Computed values

GaCu₇ in Fm3̄m; r2SCAN; absorptive part of the interband relative permittivity at 0.5 eV: 72; absorptive part of the interband relative permittivity at 0.75 eV: 55; absorptive part of the interband relative permittivity at 1 eV: 17; absorptive part of the interband relative permittivity at 1.25 eV: 9.2; absorptive part of the interband relative permittivity at 1.5 eV: 6.5; absorptive part of the interband relative permittivity at 2 eV: 6.7